Compound	Space group	System	Functional	Remark	Result
Hf3ZrBi2As2	P3m1	(11-20) surface, 7.8 Å film	WC	doubtful: it includes the strain energy of another functional's geometry	surface energy 1.5 J/m^2
Cr4V3	#160	(11-20) facet, 8.1 Å thick layer	DFT-HSE06	-	E_vac − E_F 4.9 eV